Calculated properties

the reaction Ru(C2H5)Cp(CO)2* + H* → Ru(C2H5)(CO)2* + CpH* on Ru(10-15) precovered with 11.8 H per nm², 1.69 nm² cell; rev-vdW-DF2 (remark: this method missed its lab check on clean surfaces' barriers; only an estimate, as no saddle converged; it binds differently on the clean surface; the clean surface's cell may differ in width; the clean surface's value is doubtful); difference in gas-referenced transition-state energy between the covered and clean surfaces (covered − clean) 2.70 eV